First-principles data

formula; space group; theory; formation energy [eV per atom]; experimental value
Sn(PF6)2; Fd-3m; HSE06+D3; -2.60; -
V2CrMnSi; R3m; DFT-r2SCAN; -0.39; -
TaNbPo4Te2; Amm2; r2SCAN+rVV10; -0.23; -
SeO2; R-3; r2SCAN+rVV10; -0.71; SeO2 (P42/mbc): formation enthalpy = -56.33 kcal/mol (298 K)
B2O3NH3; P1; DFT-r2SCAN; -1.58; -
LuGaO3; R-3c; DFT-r2SCAN; -2.84; -
ordered Na0.2Li0.8F; C2/m; DFT-r2SCAN; -3.11; -
Na3LiPd2H12; P-4m2; r2SCAN+rVV10; -0.23; -